DFT results

We ran DFT-PBEsol on LiNaPb2Cl6 [R3] (R3 order with 38% unlike pairs) and found that its E_rel (reference: R3 ordering, 100% unlike pairs) is 16.60 meV/atom.
When BiSc2LiO6 [R3] (R3 order with 75% unlike pairs) is calculated with PBE0 (remark: doubtful: it includes the strain energy of another functional's geometry), the E_rel (reference: R3 ordering, 100% unlike pairs) is -15.74 meV/atom.
When TaBi2NaO6 [R3] (R3 order with 50% unlike pairs) is calculated with DFT (LDA) (remark: doubtful: it includes the strain energy of another functional's geometry), the E_rel (reference: R3 ordering, 100% unlike pairs) is 21.14 meV/atom.